Calculated properties

formula & case & method & remark & result \\
\hline
formation of SiHI2 and CHF3 from SiH2I2 and CF3 via gas-phase abstraction & - & transition-state theory with Eckart tunneling on r2SCAN-D4//ωB97X-D3(BJ) & - & log10 of the rate constant in cm³ molecule⁻¹ s⁻¹ (100 °C, high-pressure limit) -13.4; log10 of the rate constant in cm³ molecule⁻¹ s⁻¹ (200 °C, high-pressure limit) -13.4; log10 of the rate constant in cm³ molecule⁻¹ s⁻¹ (300 °C, high-pressure limit) -13.4; log10 of the rate constant in cm³ molecule⁻¹ s⁻¹ (400 °C, high-pressure limit) -13.3 \\
gas-phase protolysis of the rhodium hexafluoroacetylacetonate Rh(hfac)(CO)2 by HCOOH to Rh(HCOO)(CO)2 + enol Hhfac & Hhfac: hexafluoroacetylacetone (enol), hfac: hexafluoroacetylacetonate & transition-state theory with Eckart tunneling on PW6B95-D3(BJ)//ωB97X-D3(BJ) & the same calculation in ωB97M-V missed its lab check on rates; part of the path wasn't followed, so the barrier may be higher & log10 of the rate constant in cm³ molecule⁻¹ s⁻¹ (100 °C, high-pressure limit) -17.4; log10 of the rate constant in cm³ molecule⁻¹ s⁻¹ (200 °C, high-pressure limit) -16.7; log10 of the rate constant in cm³ molecule⁻¹ s⁻¹ (300 °C, high-pressure limit) -16.1; log10 of the rate constant in cm³ molecule⁻¹ s⁻¹ (400 °C, high-pressure limit) -15.8 \\
gas-phase ligand exchange TaH3Cp2 + AlCl3 → TaH2Cp2Cl + AlHCl2 & - & transition-state theory with Eckart tunneling on PBE0-D3(BJ)//ωB97X-D3(BJ) & not checked against measurements; overstated, as the saddle lies below the reactants; the pair may be trapped as a complex & log10 of the rate constant in cm³ molecule⁻¹ s⁻¹ (100 °C, high-pressure limit) -17.5; log10 of the rate constant in cm³ molecule⁻¹ s⁻¹ (200 °C, high-pressure limit) -15.8; log10 of the rate constant in cm³ molecule⁻¹ s⁻¹ (300 °C, high-pressure limit) -15.3; log10 of the rate constant in cm³ molecule⁻¹ s⁻¹ (400 °C, high-pressure limit) -15.3 \\
gas-phase reaction CoCp2 + Si(NH2)4 → Co(NH2)Cp + Si(NH2)3(cyclo[CHCHCHCHCH]) & second reactant: a molecular model of an amino group; surface modeled: silicon nitride & transition-state theory with Eckart tunneling on ωB97M-V//ωB97X-D3(BJ) & not checked against measurements; another of the model's groups binds in the highest saddle, which may lie too low; needs a change of spin, so may be far slower; a path in another spin may be far faster & log10 of the rate constant in cm³ molecule⁻¹ s⁻¹ (100 °C, quartet path, high-pressure limit) -31.8; log10 of the rate constant in cm³ molecule⁻¹ s⁻¹ (200 °C, quartet path, high-pressure limit) -28.3; log10 of the rate constant in cm³ molecule⁻¹ s⁻¹ (300 °C, quartet path, high-pressure limit) -26.0; log10 of the rate constant in cm³ molecule⁻¹ s⁻¹ (400 °C, quartet path, high-pressure limit) -24.4 \\
formation of MoO2F and SiCl3F from MoO2F2 and SiCl3 via gas-phase abstraction & - & transition-state theory with Eckart tunneling on ωB97M-V//ωB97X-D3(BJ) & not checked against measurements; overstated, as the saddle lies below the reactants & log10 of the rate constant in cm³ molecule⁻¹ s⁻¹ (100 °C, high-pressure limit) -15.8; log10 of the rate constant in cm³ molecule⁻¹ s⁻¹ (200 °C, high-pressure limit) -15.7; log10 of the rate constant in cm³ molecule⁻¹ s⁻¹ (300 °C, high-pressure limit) -15.6; log10 of the rate constant in cm³ molecule⁻¹ s⁻¹ (400 °C, high-pressure limit) -15.5 \\
gas-phase reaction Mo(MeCp)(CO)(NO) + Si(OH)(CH3)(OSiH3)2 → MoH(OSi(CH3)(OSiH3)2)(MeCp)(CO)(NO) & second reactant: a molecular model of a silanol beside a methyl; surface modeled: a low-k organosilicate & transition-state theory with Eckart tunneling on r2SCAN-D4//ωB97X-D3(BJ) & not checked against measurements; overstated, as the saddle lies below the reactants & log10 of the rate constant in cm³ molecule⁻¹ s⁻¹ (100 °C, high-pressure limit) -10.1; log10 of the rate constant in cm³ molecule⁻¹ s⁻¹ (200 °C, high-pressure limit) -11.5; log10 of the rate constant in cm³ molecule⁻¹ s⁻¹ (300 °C, high-pressure limit) -12.5; log10 of the rate constant in cm³ molecule⁻¹ s⁻¹ (400 °C, high-pressure limit) -13.2 \\
homogeneous gas-phase protolytic reaction between Pt(CH3)I(CO)2 and HI producing PtI2(CO)2 and CH4 & - & transition-state theory with Eckart tunneling on r2SCAN-D4//ωB97X-D3(BJ) & the same calculation in ωB97M-V missed its lab check on rates & log10 of the rate constant in cm³ molecule⁻¹ s⁻¹ (100 °C, high-pressure limit) -24.1; log10 of the rate constant in cm³ molecule⁻¹ s⁻¹ (200 °C, high-pressure limit) -21.9; log10 of the rate constant in cm³ molecule⁻¹ s⁻¹ (300 °C, high-pressure limit) -20.4; log10 of the rate constant in cm³ molecule⁻¹ s⁻¹ (400 °C, high-pressure limit) -19.4 \\
gas-phase ligand-exchange reaction SiF4 + SiCl(CH3)3 → SiClF3 + SiF(CH3)3 & - & transition-state theory with Eckart tunneling on r2SCAN-D4//ωB97X-D3(BJ) & not checked against measurements & log10 of the rate constant in cm³ molecule⁻¹ s⁻¹ (100 °C, high-pressure limit) -35.6; log10 of the rate constant in cm³ molecule⁻¹ s⁻¹ (200 °C, high-pressure limit) -31.1; log10 of the rate constant in cm³ molecule⁻¹ s⁻¹ (300 °C, high-pressure limit) -28.2; log10 of the rate constant in cm³ molecule⁻¹ s⁻¹ (400 °C, high-pressure limit) -26.1 \\
the gas-phase ligand exchange SiHCl2CH3 + Al(CH3)3 → SiHCl(CH3)2 + Al(CH3)2Cl & - & transition-state theory with Eckart tunneling on ωB97M-V//ωB97X-D3(BJ) & not checked against measurements & log10 of the rate constant in cm³ molecule⁻¹ s⁻¹ (100 °C, high-pressure limit) -25.7; log10 of the rate constant in cm³ molecule⁻¹ s⁻¹ (200 °C, high-pressure limit) -23.6; log10 of the rate constant in cm³ molecule⁻¹ s⁻¹ (300 °C, high-pressure limit) -22.1; log10 of the rate constant in cm³ molecule⁻¹ s⁻¹ (400 °C, high-pressure limit) -21.1 \\
the gas-phase protolysis Pt(CH3)CpF2 + HF → PtCpF3 + CH4 & - & transition-state theory with Eckart tunneling on CCSD(T)//ωB97X-D3(BJ) & the same calculation in ωB97M-V missed its lab check on rates; its basis overbinds saddles with such heavy atoms, so the barrier is probably too low & log10 of the rate constant in cm³ molecule⁻¹ s⁻¹ (100 °C, high-pressure limit) -45.3; log10 of the rate constant in cm³ molecule⁻¹ s⁻¹ (200 °C, high-pressure limit) -38.4; log10 of the rate constant in cm³ molecule⁻¹ s⁻¹ (300 °C, high-pressure limit) -33.9; log10 of the rate constant in cm³ molecule⁻¹ s⁻¹ (400 °C, high-pressure limit) -30.7 \\
homogeneous gas-phase protolytic reaction between MoO2Cl2 and CH3SH producing MoO2(CH3S)Cl and HCl & - & transition-state theory with Eckart tunneling on ωB97M-V//ωB97X-D3(BJ) & this method missed its lab check on rates & log10 of the rate constant in cm³ molecule⁻¹ s⁻¹ (100 °C, high-pressure limit) -23.0; log10 of the rate constant in cm³ molecule⁻¹ s⁻¹ (200 °C, high-pressure limit) -21.2; log10 of the rate constant in cm³ molecule⁻¹ s⁻¹ (300 °C, high-pressure limit) -20.0; log10 of the rate constant in cm³ molecule⁻¹ s⁻¹ (400 °C, high-pressure limit) -19.1 \\
gas-phase reaction CoCp(CO)2 + Si(OH)(OSiH3)3 → Co(OH)(CO)2 + Si(OSiH3)3(cyclo[CHCHCHCHCH]) & second reactant: a molecular model of a lone silanol; surface modeled: silica & transition-state theory with Eckart tunneling on PBE0-D3(BJ)//ωB97X-D3(BJ) & not checked against measurements; another of the model's groups binds in the highest saddle, which may lie too low; needs a change of spin, so may be far slower; another path, which needs no crossing of spins, may set the rate & log10 of the rate constant in cm³ molecule⁻¹ s⁻¹ (100 °C, triplet path, high-pressure limit) -38.9; log10 of the rate constant in cm³ molecule⁻¹ s⁻¹ (200 °C, triplet path, high-pressure limit) -33.9; log10 of the rate constant in cm³ molecule⁻¹ s⁻¹ (300 °C, triplet path, high-pressure limit) -30.9; log10 of the rate constant in cm³ molecule⁻¹ s⁻¹ (400 °C, triplet path, high-pressure limit) -28.7 \\
gas-phase oxygen transfer Pt(acac)2 + N2O → PtO(acac)2 + N2 & acac: acetylacetonate & transition-state theory with Eckart tunneling on r2SCAN-D4//ωB97X-D3(BJ) & the same calculation in ωB97M-V missed its lab check on rates; a far lower saddle may exist & log10 of the rate constant in cm³ molecule⁻¹ s⁻¹ (100 °C, high-pressure limit) -36.5; log10 of the rate constant in cm³ molecule⁻¹ s⁻¹ (200 °C, high-pressure limit) -31.3; log10 of the rate constant in cm³ molecule⁻¹ s⁻¹ (300 °C, high-pressure limit) -28.0; log10 of the rate constant in cm³ molecule⁻¹ s⁻¹ (400 °C, high-pressure limit) -25.6 \\
gas-phase reaction SiCl(CH3)2(N(CH3)2) + HCl = SiCl2(CH3)(N(CH3)2) + CH4 & - & transition-state theory with Eckart tunneling on PW6B95-D3(BJ)//ωB97X-D3(BJ) & the same calculation in ωB97M-V missed its lab check on rates & log10 of the rate constant in cm³ molecule⁻¹ s⁻¹ (100 °C, high-pressure limit) -34.3; log10 of the rate constant in cm³ molecule⁻¹ s⁻¹ (200 °C, high-pressure limit) -29.9; log10 of the rate constant in cm³ molecule⁻¹ s⁻¹ (300 °C, high-pressure limit) -27.0; log10 of the rate constant in cm³ molecule⁻¹ s⁻¹ (400 °C, high-pressure limit) -24.9 \\
homogeneous gas-phase silylation step MoF5 + SiHCl3 → Mo(SiCl3)F4 + HF & - & transition-state theory with Eckart tunneling on r2SCAN-D4//ωB97X-D3(BJ) (ωB97X-V for some structures) & not checked against measurements & log10 of the rate constant in cm³ molecule⁻¹ s⁻¹ (100 °C, high-pressure limit) -33.5; log10 of the rate constant in cm³ molecule⁻¹ s⁻¹ (200 °C, high-pressure limit) -29.7; log10 of the rate constant in cm³ molecule⁻¹ s⁻¹ (300 °C, high-pressure limit) -27.1; log10 of the rate constant in cm³ molecule⁻¹ s⁻¹ (400 °C, high-pressure limit) -25.3 \\
the gas-phase ligand exchange Al(C2H5)3 + SiCl(CH3)3 → Al(C2H5)2Cl + Si(CH2CH3)(CH3)3 & - & transition-state theory with Eckart tunneling on PW6B95-D3(BJ)//ωB97X-D3(BJ) & not checked against measurements & log10 of the rate constant in cm³ molecule⁻¹ s⁻¹ (100 °C, high-pressure limit) -26.6; log10 of the rate constant in cm³ molecule⁻¹ s⁻¹ (200 °C, high-pressure limit) -24.4; log10 of the rate constant in cm³ molecule⁻¹ s⁻¹ (300 °C, high-pressure limit) -22.9; log10 of the rate constant in cm³ molecule⁻¹ s⁻¹ (400 °C, high-pressure limit) -21.8 \\